Calculated properties

crystal, symmetry, system, theory, remark, result, expt.
Mg2Al2S2Se3, -, "neutral Se vacancy (3-fold site) in a sheet, 36-atom cell", HSE06, -, calculated widest gap near the Fermi level 1.025 eV; calculated gap between filled and empty levels 1.025 eV, -
ScGa4AlN6, P3m1, -, evGW0@r2SCAN, -, calculated widest gap near the Fermi level 3.804 eV; calculated gap between filled and empty levels 3.804 eV, -
ordered AlTa0.5Nb0.5O4, Cm, -, HSE06, -, calculated widest gap near the Fermi level 5.327 eV; calculated gap between filled and empty levels 5.327 eV, -
CdZn5S5Se, Cm, "neutral sulfur-site vacancy (site 5 of 5), 36-atom cell", HSE06, -, calculated widest gap near the Fermi level 2.486 eV; calculated gap between filled and empty levels 2.486 eV, -
Zn5S3Te2, Cm, "neutral Te-on-S antisite (site 1 of 3), 30-atom cell", HISS, -, calculated widest gap near the Fermi level 1.603 eV; calculated gap between filled and empty levels 1.603 eV, -
LiGeBiTe3, P3m1, -, PBEsol0, -, calculated widest gap near the Fermi level 1.778 eV; calculated gap between filled and empty levels 1.778 eV, -
Bi3Sb3Se2Te7, P3m1, -, r2SCAN0, -, calculated widest gap near the Fermi level 1.205 eV; calculated gap between filled and empty levels 1.205 eV, -
Na3Tl2Br5, C2/m, "neutral Br vacancy (4-fold site), 30-atom cell", r2SCANh, -, calculated widest gap near the Fermi level 2.802 eV; calculated gap between filled and empty levels 0.976 eV; net spin moment of the cell 1 μB; largest spin moment on one atom 0.141 μB, -
MgCd5ZnTe7, R3m, -, GLLB-SC, -, calculated widest gap near the Fermi level 1.475 eV; calculated gap between filled and empty levels 1.475 eV, -
cubic scandium(III) fluoride, -, "hydrogen atom occupying a fluorine lattice site, 1 in 24", HSE06, -, calculated widest gap near the Fermi level 6.000 eV; calculated gap between filled and empty levels 6.000 eV, -
InNbO4, P2/c, "Al substituting for In, 12.5% Al", r2SCAN, -, calculated widest gap near the Fermi level 3.744 eV; calculated gap between filled and empty levels 3.744 eV, -
CaBi2SnO6, R3, "neutral helium at an interstitial site, 40-atom cell", HSE06, -, calculated widest gap near the Fermi level 4.319 eV; calculated gap between filled and empty levels 4.319 eV, -
Ba8AgAs5, I-4, "neutral silver on the arsenic site (site 1 of 2), 28-atom cell", r2SCAN50, doubtful, calculated widest gap near the Fermi level 1.676 eV; calculated gap between filled and empty levels 1.676 eV; net spin moment of the cell 2 μB, -
stannite Cu2HgSnSe4, I-42m, "tellurium atom occupying a selenium lattice site, 1 in 16", HSEsol, -, calculated widest gap near the Fermi level 0.331 eV; calculated gap between filled and empty levels 0.331 eV, "undoped Cu2HgSnSe4 (tetragonal, I-42m): band gap = 0.17 eV"
Ba2CaPd3O6, Fmmm, "Ga substituting for Pd (site 2 of 2), 1 in 6", HISS, -, calculated widest gap near the Fermi level 2.554 eV; calculated gap between filled and empty levels 2.554 eV; net spin moment of the cell 1 μB; largest spin moment on one atom 0.749 μB, -
HfSn2S3Se3, P3m1, "tellurium atom occupying a sulfur lattice site (site 2 of 3), 1 in 12", r2SCAN+rVV10, -, calculated widest gap near the Fermi level 0.883 eV; calculated gap between filled and empty levels 0.883 eV, -
Cd2HgSe2Te, Cm, "neutral tellurium on the selenium site (next to 3 Cd and 1 Hg), 36-atom cell", HSE06, -, calculated widest gap near the Fermi level 0.799 eV; calculated gap between filled and empty levels 0.799 eV, -
ordered Ba0.5Sr0.5Te, R3m, "neutral barium on the strontium site, 28-atom cell", r2SCANh, -, calculated widest gap near the Fermi level 2.602 eV; calculated gap between filled and empty levels 2.602 eV, -
La2HfO5, C2/c, "Cl substituting for O (site 1 of 3), 10% Cl", HSEsol, -, calculated widest gap near the Fermi level 2.854 eV; calculated gap between filled and empty levels 1.159 eV; net spin moment of the cell 1 μB; largest spin moment on one atom 0.077 μB, -
Na2MgAlF7 weberite, -, "neutral fluorine-site vacancy (next to 1 Al and 1 Mg), 44-atom cell", HSE06, -, calculated widest gap near the Fermi level 6.166 eV; calculated gap between filled and empty levels 1.948 eV; net spin moment of the cell 1 μB; largest spin moment on one atom 0.060 μB, -
ordered Cd0.6Zn0.4S0.4Se0.6, R3m, "tellurium atom occupying a sulfur lattice site (next to 3 Cd and 1 Zn), 12.5% Te", HSE06, -, calculated widest gap near the Fermi level 1.615 eV; calculated gap between filled and empty levels 1.615 eV, -
ordered Mg0.5Cd0.5S, P-4m2, -, HSE06, -, calculated widest gap near the Fermi level 3.003 eV; calculated gap between filled and empty levels 3.003 eV, -
MgCd4Te5, R3m, -, PBEsol+D3, -, calculated widest gap near the Fermi level 0.863 eV; calculated gap between filled and empty levels 0.863 eV, -
Mg3HgZn2Te6, P3m1, "neutral zinc-site vacancy (site 2 of 2), 36-atom cell", r2SCAN, "doubtful: the moment doesn't fit the electron count, so bands are partly filled on this k-mesh", calculated widest gap near the Fermi level 1.054 eV; calculated gap between filled and empty levels 0.000 eV, -